Computed values

β-PtO2 (Pnnm), (100) surface, 8.9 Å film; HISS (remark: doubtful: it includes the strain energy of another functional's geometry); E_surf 2.53 J/m^2
orthorhombic GaTi2 (001) (Cmcm), 6.8 Å thick layer; PET-OMat-S (machine-learned potential); E_surf 1.67 J/m^2
tetragonal BaIn3Mg (100) (I-4m2), 9.5 Å thick layer; r2SCAN meta-GGA; E_surf 0.71 J/m^2
trigonal GeLa3S2 (11-20) (P-3m1), 4.2 Å thick layer; HSE06 hybrid DFT (remark: doubtful: it includes the strain energy of another functional's geometry); E_surf 0.96 J/m^2
tetragonal Nb4RhTi4 (100) (I4/mmm), 9.6 Å thick layer; HISS (remark: doubtful: it includes the strain energy of another functional's geometry); E_surf 1.95 J/m^2
orthorhombic Cr2N5Ti3 (001) (Immm), 7.3 Å thick layer; DFT (PBEsol); E_surf 2.80 J/m^2
tetragonal Al8In (100) (I4/mmm), 17.6 Å thick layer; r2SCAN meta-GGA (remark: doubtful: it includes the strain energy of another functional's geometry); E_surf 0.92 J/m^2
orthorhombic ordered Ga0.2Al0.8N (001) (Immm), 21.7 Å thick layer; DFT (PBEsol); E_surf 3.30 J/m^2
orthorhombic AsMoP (010) (Cmc2_1), 5.7 Å thick layer; DFT-LDA (remark: doubtful: it includes the strain energy of another functional's geometry); E_surf 1.35 J/m^2
orthorhombic GeKNO (100) (Pca2_1), 5.7 Å thick layer; r2SCAN meta-GGA; E_surf 0.88 J/m^2
hexagonal Au2Cu3In (10-10) (P-62m), 4.2 Å thick layer; HSE06 hybrid DFT (remark: doubtful: it includes the strain energy of another functional's geometry); E_surf 1.05 J/m^2
tetragonal PtRh2Ru (100) (I4/mmm), 9.5 Å thick layer; r2SCAN meta-GGA; E_surf 2.71 J/m^2
W2GeSi3 (P21/m), (001) surface, 7.9 Å film; r2SCAN+SOC; E_surf 2.32 J/m^2
Ag4Cu3 (C2/m), (001) surface, 7.5 Å film; SevenNet-0 (machine-learned potential); E_surf 0.80 J/m^2
monoclinic ordered Mg0.5Zn1.5Rh (010) (P2_1/m), 8.1 Å thick layer; HSE06 hybrid DFT (remark: doubtful: it includes the strain energy of another functional's geometry); E_surf 1.52 J/m^2
Pb4S3Se (Pmmn), (001) surface, 16.8 Å film; r2SCAN meta-GGA; E_surf 0.34 J/m^2
monoclinic Ca5S6Sr (010) (C2/m), 18.1 Å thick layer; vdW-DF3-opt1 (remark: doubtful: it includes the strain energy of another functional's geometry); E_surf 1.14 J/m^2
HfZrCuSi4 (Cmcm), (001) surface, 3.7 Å film; HSE06 hybrid DFT (remark: doubtful: it includes the strain energy of another functional's geometry); E_surf 1.64 J/m^2
trigonal In6Pd2Rh (0001) (P-3m1), 10.8 Å thick layer; WC (remark: doubtful: it includes the strain energy of another functional's geometry); E_surf 0.88 J/m^2
trigonal ordered In0.75Al0.25Sb (11-20) (P3m1), 11.3 Å thick layer; MS-B86bl (remark: doubtful: it includes the strain energy of another functional's geometry); E_surf 0.31 J/m^2
cubic InNiSb (110) (F-43m), 8.7 Å thick layer; HSE06 hybrid DFT (remark: doubtful: it includes the strain energy of another functional's geometry); E_surf 0.64 J/m^2
orthorhombic Au3InPd (110) (Cmcm), 8.0 Å thick layer; r2SCAN+SOC (remark: doubtful: it includes the strain energy of another functional's geometry); E_surf 1.21 J/m^2
monoclinic GeO8Sc4 (100) (C2/m), 5.0 Å thick layer; HSE06 hybrid DFT; E_surf 1.10 J/m^2
rhombohedral ordered In0.6Ga0.4P0.8Sb0.2 (11-20) (R3m), 6.2 Å thick layer; DFT (PBEsol); E_surf 0.59 J/m^2